First-principles data

A Ga atom (bonded to 4 O at 1.83 to 1.89 Å) in low-density amorphous InGaZnO₄ (4.75 g/cm³) (non-defective cell, melt-quench realization 8) was studied in r²SCAN (remark: such values missed their lab check; a learned potential made the glass), where its ⁷¹Ga NMR quadrupolar coupling parameter C_Q equals -17.8 MHz and its quadrupole asymmetry parameter η equals 0.45.